PBE0-D3(BJ)//ωB97X-D3(BJ) run on gas-phase dissociative ionization e⁻ + GeH3Ph → GeH3⁺ + Ph + 2 e⁻ (remark: not checked against measurements) finished: thermochemical onset at 0 K = 11.63 eV
r2SCAN+rVV10 run on polar Pca2₁ phase of Hf₀.₅Zr₀.₅O₂ with 9.38 cat.% Pb and compensating vacancies on 4.69% of O sites, fully relaxed (zero stress), one Zr₁₅Hf₁₄Pb₃O₆₁ SQS realization, single ferroelectric domain, Voigt axes 1 ∥ long lattice vector and 3 ∥ P counted from fluorite finished: clamped-ion e33 = 0.63 C m⁻², e33 − e33^(0), with e33^(0) the clamped-ion term = -2.15 C m⁻², clamped-ion elastic stiffness C33 = 398 GPa